DFT results

crystal, system, method, remark, result
Gd-doped monoclinic Hf0.5Zr0.5O2 (P21/c) with Gd on 6.25% of cation sites and charge-compensating vacancies on 1.56% of O sites, "on a (001) polar-phase template at -3% epitaxial strain, in its own energetically favored orientation, one Hf15Zr15Gd2O63 quasirandom configuration", r2SCAN+rVV10, -, O effective coordination number 3.3; average length of bonds to O 2.109 Å
decomposition of adsorbed CCHCHCHCC to adsorbed CCHCHCHC and adsorbed atomic carbon on the Ru(0001) surface, -, harmonic transition-state theory on rev-vdW-DF2, this method missed its lab check on barriers, "log10 of the forward rate coefficient in s⁻¹ at 200 °C 3.8; log10 of the forward rate coefficient in s⁻¹ at 300 °C 5.5; log10 of the forward rate coefficient in s⁻¹ at 400 °C 6.7; 300 °C reverse rate constant per site at unit coverages, log10(k/s⁻¹) -0.6"
elementary step CH3C(N)NCHO* + O* → CH3C(N)NCO* + OH* on Cu(111), -, RPBE//rev-vdW-DF2, -, barrier height from the separately adsorbed reactants 1.55 eV
amorphous In-Ga-Zn oxide (In:Ga:Zn = 4:2:3), "Ga atom (bonded to 5 O; 3.96 Å from the defect) at an O vacancy holding two H (charge 0; as two H on metals; the missing O was bonded to 3 In; nearest metals In at 2.0 Å, In at 2.2 Å, In at 2.3 Å, Ga at 3.0 Å and Zn at 3.1 Å)", r2SCAN, not checked against measurements; a learned potential made the glass; with the core hole its sign may differ, "ΔE_B(Ga 1s, initial state) with respect to the pristine-film Ga average 0.05 eV; initial-state Ga 1s core-level binding energy shift relative to the same atom in the defect-free structure -0.05 eV"